Calculated properties

* exchange reaction AlF3(g) + BBr3(g) → AlBrF2(g) + BBr2F(g): transition-state theory with Eckart tunneling on PW6B95-D3(BJ)//ωB97X-D3(BJ) (remark: not checked against measurements; in ωB97M-V at 300 °C it's limited by collisions, so only an upper bound; overstated, as the saddle lies below the reactants) log10 k_HPL at 100 °C (k in cm³/molecule/s) -9.6, log10 k_HPL at 200 °C (k in cm³/molecule/s) -9.5, log10 k_HPL at 300 °C (k in cm³/molecule/s) -9.5, log10 k_HPL at 400 °C (k in cm³/molecule/s) -9.5
* exchange reaction InHCl2(g) + SiH4(g) → InH2Cl(g) + SiH3Cl(g): transition-state theory with Eckart tunneling on PW6B95-D3(BJ)//ωB97X-D3(BJ) (remark: not checked against measurements) log10 k_HPL at 100 °C (k in cm³/molecule/s) -23.9, log10 k_HPL at 200 °C (k in cm³/molecule/s) -21.6, log10 k_HPL at 300 °C (k in cm³/molecule/s) -20.1, log10 k_HPL at 400 °C (k in cm³/molecule/s) -19.0
* homogeneous gas reaction Ga(C2H5)3 + Br → Ga(C2H4)(C2H5)2 + HBr (abstraction by Br): transition-state theory with Eckart tunneling on PW6B95-D3(BJ)//ωB97X-D3(BJ) (remark: the pair may be trapped as a complex) log10 k_HPL at 100 °C (k in cm³/molecule/s) -11.6, log10 k_HPL at 200 °C (k in cm³/molecule/s) -11.7, log10 k_HPL at 300 °C (k in cm³/molecule/s) -11.7, log10 k_HPL at 400 °C (k in cm³/molecule/s) -11.6
* the gas-phase ligand exchange IrCl3 + SiH2I2 → IrCl2I + SiH2ClI: transition-state theory with Eckart tunneling on PBE0-D3(BJ)//ωB97X-D3(BJ) (remark: not checked against measurements; overstated, as the saddle lies below the reactants; strong spin-orbit coupling is left out) log10 k_HPL at 100 °C (k in cm³/molecule/s) -9.8, log10 k_HPL at 200 °C (k in cm³/molecule/s) -10.1, log10 k_HPL at 300 °C (k in cm³/molecule/s) -10.9, log10 k_HPL at 400 °C (k in cm³/molecule/s) -11.5
* gas-phase formation of WH4Cl2 and HCl from WH3Cl3 and H2 by protonolysis: transition-state theory with Eckart tunneling on CCSD(T)//ωB97X-D3(BJ) (remark: the same calculation in ωB97M-V missed its lab check on rates; a lower saddle may exist; its basis overbinds saddles with such heavy atoms, so the barrier is probably too low) log10 k_HPL at 100 °C (k in cm³/molecule/s) -29.5, log10 k_HPL at 200 °C (k in cm³/molecule/s) -25.7, log10 k_HPL at 300 °C (k in cm³/molecule/s) -23.2, log10 k_HPL at 400 °C (k in cm³/molecule/s) -21.5
* reaction of gaseous PtH(CH3)(cod) with AlH3 to give PtH2(cod) and AlH2(CH3), cod: 1,5-cyclooctadiene: transition-state theory with Eckart tunneling on r2SCAN-D4//ωB97X-D3(BJ) (remark: not checked against measurements; in ωB97M-V at 300 °C it's limited by collisions, so only an upper bound; one step's saddle wasn't found in DFT; overstated, as the saddle lies below the reactants) log10 k_HPL at 100 °C (k in cm³/molecule/s) -9.4, log10 k_HPL at 200 °C (k in cm³/molecule/s) -9.3, log10 k_HPL at 300 °C (k in cm³/molecule/s) -9.4, log10 k_HPL at 400 °C (k in cm³/molecule/s) -9.7
* gas-phase reaction HfCp2Cl2 + cyclo[CH2SiH2CH2SiH2] → Hf(CH2SiH2CH2SiH2(cyclo[CHCHCHCHCH]))CpCl2, second reactant: a molecular model of a carbosilane ring of two Si; surface modeled: a low-k organosilicate: transition-state theory with Eckart tunneling on ωB97M-V//ωB97X-D3(BJ) (remark: not checked against measurements; another of the model's groups binds in the highest saddle, which may lie too low) log10 k_HPL at 100 °C (k in cm³/molecule/s) -45.6, log10 k_HPL at 200 °C (k in cm³/molecule/s) -39.4, log10 k_HPL at 300 °C (k in cm³/molecule/s) -35.3, log10 k_HPL at 400 °C (k in cm³/molecule/s) -32.4
* homogeneous gas-phase step Ir(Me-amd)(CO)2 + Cl ⟶ Ir(CH3NC(CH2)NCH3)(CO)2 + HCl, with Me-amd = N,N'-dimethylacetamidinate, Me-amd: N,N'-dimethylacetamidinate: transition-state theory with Eckart tunneling on PW6B95-D3(BJ)//ωB97X-D3(BJ) (remark: not checked against measurements; overstated, as the saddle lies below the reactants; the pair may be trapped as a complex) log10 k_HPL at 100 °C (k in cm³/molecule/s) -9.5, log10 k_HPL at 200 °C (k in cm³/molecule/s) -9.6, log10 k_HPL at 300 °C (k in cm³/molecule/s) -9.9, log10 k_HPL at 400 °C (k in cm³/molecule/s) -10.1
* gas-phase formation of TaH3Cl2 and CH4 from TaH2(CH3)Cl2 and H2 by protonolysis: transition-state theory with Eckart tunneling on PBE0-D3(BJ)//ωB97X-D3(BJ) (remark: the same calculation in ωB97M-V missed its lab check on rates) log10 k_HPL at 100 °C (k in cm³/molecule/s) -20.5, log10 k_HPL at 200 °C (k in cm³/molecule/s) -18.7, log10 k_HPL at 300 °C (k in cm³/molecule/s) -17.6, log10 k_HPL at 400 °C (k in cm³/molecule/s) -16.8
* gas-phase ligand exchange PtH2(CH3)Cp + AlH3 → PtH3Cp + AlH2(CH3): transition-state theory with Eckart tunneling on PBE0-D3(BJ)//ωB97X-D3(BJ) (remark: not checked against measurements; one step's saddle wasn't found in DFT) log10 k_HPL at 100 °C (k in cm³/molecule/s) -16.9, log10 k_HPL at 200 °C (k in cm³/molecule/s) -16.2, log10 k_HPL at 300 °C (k in cm³/molecule/s) -15.7, log10 k_HPL at 400 °C (k in cm³/molecule/s) -15.3
* the gas-phase protolysis Ru(acac)2(CO)2 + H2O2 → Ru(acac)(OOH)(CO)2 + Hacac, Hacac: acetylacetone (enol), acac: acetylacetonate: transition-state theory with Eckart tunneling on ωB97M-V//ωB97X-D3(BJ) (remark: this method missed its lab check on rates; part of the path wasn't followed, so the barrier may be higher) log10 k_HPL at 100 °C (k in cm³/molecule/s) -20.5, log10 k_HPL at 200 °C (k in cm³/molecule/s) -18.0, log10 k_HPL at 300 °C (k in cm³/molecule/s) -17.0, log10 k_HPL at 400 °C (k in cm³/molecule/s) -16.5
* exchange reaction MoF6(g) + Ga(CH3)3(g) → Mo(CH3)F5(g) + Ga(CH3)2F(g): transition-state theory with Eckart tunneling on ωB97M-V//ωB97X-D3(BJ) (ωB97X-V for some structures) (remark: not checked against measurements) log10 k_HPL at 100 °C (k in cm³/molecule/s) -20.3, log10 k_HPL at 200 °C (k in cm³/molecule/s) -19.1, log10 k_HPL at 300 °C (k in cm³/molecule/s) -18.4, log10 k_HPL at 400 °C (k in cm³/molecule/s) -17.8